Computed values

crystal & system & functional & remark & result \\
\hline
Hf(NEt2)4 adsorbed on Ru(0001), with a full layer of H in fcc hollows & adsorbed without dissociation, 0.63/nm² & r2SCAN+rVV10 & at best metastable, as a reacted form is lower in r2SCAN+rVV10 & energy cost of deforming the surface to its adsorbed geometry 0.01 eV; adsorbate deformation energy 0.23 eV; ΔE$_{int}$ of the deformed adsorbate and slab -1.54 eV; E$_{ads}$,nl (nonlocal dispersion part of the adsorption energy) -1.19 eV \\
B$_{2}$H$_{6}$ adsorbed on H-terminated Si(100)-(2×1) with one H per dimer atom & adsorbed without dissociation, 0.85/nm² & r2SCAN+rVV10 & - & energy cost of deforming the surface to its adsorbed geometry 0.00 eV; adsorbate deformation energy 0.00 eV; ΔE$_{int}$ of the deformed adsorbate and slab -0.18 eV; E$_{ads}$,nl (nonlocal dispersion part of the adsorption energy) -0.15 eV \\
NH$_{3}$ adsorbate on a fluorinated m-ZrO$_{2}$($\bar{1}$11) slab, 18.0 F atoms/nm² & adsorbed without dissociation, 0.75/nm² & r2SCAN+rVV10 & the surface is metastable, as it has a lower form; a bond of the surface opens & energy cost of deforming the surface to its adsorbed geometry 0.54 eV; adsorbate deformation energy 0.01 eV; ΔE$_{int}$ of the deformed adsorbate and slab -1.90 eV; E$_{ads}$,nl (nonlocal dispersion part of the adsorption energy) -0.17 eV; zero-point vibrational energy difference upon adsorption 0.14 eV; ω$_{max}$ of the adsorbate (harmonic) 3540 cm⁻¹ \\
CO2 adsorbed on amorphous Al2O3 with 7.2 OH per nm² & coverage 0.90 per nm², intact & r2SCAN+rVV10 & one small patch, and a learned potential made the glass; the surface is metastable, as it has a lower form; at best metastable, as a reacted form is lower in r2SCAN+rVV10 & energy cost of deforming the surface to its adsorbed geometry 0.03 eV; adsorbate deformation energy 0.00 eV; ΔE$_{int}$ of the deformed adsorbate and slab -0.59 eV; E$_{ads}$,nl (nonlocal dispersion part of the adsorption energy) -0.20 eV; zero-point vibrational energy difference upon adsorption 0.02 eV; ω$_{max}$ of the adsorbate (harmonic) 2404 cm⁻¹ \\
MeNH2 adsorbed on bare anatase TiO2(101) & coverage 0.86 per nm², intact & r2SCAN+rVV10 & - & energy cost of deforming the surface to its adsorbed geometry 0.21 eV; adsorbate deformation energy 0.02 eV; ΔE$_{int}$ of the deformed adsorbate and slab -1.70 eV; E$_{ads}$,nl (nonlocal dispersion part of the adsorption energy) -0.21 eV \\
SiH$_{2}$I$_{2}$ adsorbed on amorphous SiO$_{2}$ functionalized with Si-CH$_{3}$ groups at 4.1 per nm² & adsorbed without dissociation, 0.69/nm² & r2SCAN+rVV10 & one small patch, and a learned potential made the glass & energy cost of deforming the surface to its adsorbed geometry 0.01 eV; adsorbate deformation energy 0.00 eV; ΔE$_{int}$ of the deformed adsorbate and slab -0.53 eV; E$_{ads}$,nl (nonlocal dispersion part of the adsorption energy) -0.35 eV; zero-point vibrational energy difference upon adsorption 0.01 eV; ω$_{max}$ of the adsorbate (harmonic) 2278 cm⁻¹ \\
ZrCl$_{4}$ on the 0.5 ML threefold-O (2×1) precovered W(110) surface & adsorbed without dissociation, 0.88/nm² & r2SCAN+rVV10 & at best metastable, as a reacted form is lower in r2SCAN+rVV10 & energy cost of deforming the surface to its adsorbed geometry 0.55 eV; adsorbate deformation energy 2.36 eV; ΔE$_{int}$ of the deformed adsorbate and slab -5.19 eV; E$_{ads}$,nl (nonlocal dispersion part of the adsorption energy) -0.77 eV; zero-point vibrational energy difference upon adsorption 0.03 eV; ω$_{max}$ of the adsorbate (harmonic) 390 cm⁻¹ \\
NH3 adsorbed on Ge(100)-(2×1), with one OH and one H on each dimer, and every OH on the same side of the row & coverage 0.78 per nm², intact & r2SCAN+rVV10 & - & energy cost of deforming the surface to its adsorbed geometry 0.12 eV; adsorbate deformation energy 0.00 eV; ΔE$_{int}$ of the deformed adsorbate and slab -0.80 eV; E$_{ads}$,nl (nonlocal dispersion part of the adsorption energy) -0.12 eV; zero-point vibrational energy difference upon adsorption 0.09 eV; ω$_{max}$ of the adsorbate (harmonic) 3576 cm⁻¹ \\
H$_{2}$S adsorbate on the (010) face of fluorinated β-Ga$_{2}$O$_{3}$, 2.9 terminal F/nm² and 8.7 bridging F/nm² & adsorbed without dissociation, 0.73/nm² & r2SCAN+rVV10 & the surface is metastable, as it has a lower form & energy cost of deforming the surface to its adsorbed geometry 0.65 eV; adsorbate deformation energy 0.02 eV; ΔE$_{int}$ of the deformed adsorbate and slab -1.94 eV; E$_{ads}$,nl (nonlocal dispersion part of the adsorption energy) -0.16 eV; zero-point vibrational energy difference upon adsorption 0.10 eV; ω$_{max}$ of the adsorbate (harmonic) 2687 cm⁻¹ \\
SiH$_{3}$(NiPr$_{2}$) on AlN(0001) with the top Al atoms 75% NH$_{2}$- and 25% NH$_{3}$-covered & adsorbed without dissociation, 1.00/nm² & r2SCAN+rVV10 & the slab has an unscreened polarization field & energy cost of deforming the surface to its adsorbed geometry 0.00 eV; adsorbate deformation energy 0.01 eV; ΔE$_{int}$ of the deformed adsorbate and slab -0.55 eV; E$_{ads}$,nl (nonlocal dispersion part of the adsorption energy) -0.40 eV \\
SiHMe3 adsorbed on TiN(111), with a full layer of NH in the places of the next N & adsorbed without dissociation, 1.08/nm² & r2SCAN+rVV10 & an idealized termination & energy cost of deforming the surface to its adsorbed geometry 0.02 eV; adsorbate deformation energy 0.00 eV; ΔE$_{int}$ of the deformed adsorbate and slab -0.47 eV; E$_{ads}$,nl (nonlocal dispersion part of the adsorption energy) -0.33 eV \\
enol-Hacac/Cu(100) (clean surface) & adsorbed without dissociation, 0.99/nm² & r2SCAN+rVV10 & - & energy cost of deforming the surface to its adsorbed geometry 0.15 eV; adsorbate deformation energy 1.42 eV; ΔE$_{int}$ of the deformed adsorbate and slab -2.51 eV; E$_{ads}$,nl (nonlocal dispersion part of the adsorption energy) -0.62 eV \\
Rh(111) with adsorbed CH$_{2}$F$_{2}$ and no other surface species or termination layer & adsorbed without dissociation, 1.01/nm² & r2SCAN+rVV10 & - & energy cost of deforming the surface to its adsorbed geometry 0.00 eV; adsorbate deformation energy 0.00 eV; ΔE$_{int}$ of the deformed adsorbate and slab -0.36 eV; E$_{ads}$,nl (nonlocal dispersion part of the adsorption energy) -0.21 eV; zero-point vibrational energy difference upon adsorption 0.01 eV; ω$_{max}$ of the adsorbate (harmonic) 3105 cm⁻¹ \\
CO$_{2}$ on the OH/H-terminated Si$_{0.5}$Ge$_{0.5}$(100) surface (OH on each dimer's Si, H on its Ge, on alternate sides of the row) & adsorbed without dissociation, 0.82/nm² & r2SCAN+rVV10 & one random arrangement of the alloy; at best metastable, as a reacted form is lower in r2SCAN+rVV10 & energy cost of deforming the surface to its adsorbed geometry 0.02 eV; adsorbate deformation energy 0.00 eV; ΔE$_{int}$ of the deformed adsorbate and slab -0.37 eV; E$_{ads}$,nl (nonlocal dispersion part of the adsorption energy) -0.13 eV; zero-point vibrational energy difference upon adsorption 0.02 eV; ω$_{max}$ of the adsorbate (harmonic) 2407 cm⁻¹ \\
Pt(111) with adsorbed NH$_{2}$ and no other surface species or termination layer & adsorbed without dissociation, 0.94/nm² & r2SCAN+rVV10 & the program warned about an electronic state & energy cost of deforming the surface to its adsorbed geometry 0.27 eV; adsorbate deformation energy 0.04 eV; ΔE$_{int}$ of the deformed adsorbate and slab -3.00 eV; E$_{ads}$,nl (nonlocal dispersion part of the adsorption energy) -0.18 eV; zero-point vibrational energy difference upon adsorption 0.22 eV; ω$_{max}$ of the adsorbate (harmonic) 3540 cm⁻¹ \\
AlH3(NMe3) adsorbed on bare Mo(110) & coverage 0.89 per nm², intact & r2SCAN+rVV10 & at best metastable, as a reacted form is lower in r2SCAN+rVV10 & energy cost of deforming the surface to its adsorbed geometry 0.21 eV; adsorbate deformation energy 0.87 eV; ΔE$_{int}$ of the deformed adsorbate and slab -5.03 eV; E$_{ads}$,nl (nonlocal dispersion part of the adsorption energy) -0.50 eV \\